r2SCAN meta-GGA predicts that AcMg₂Pd₂ intermetallic (P3̄m1) has a ΔEf of -0.5 eV/atom.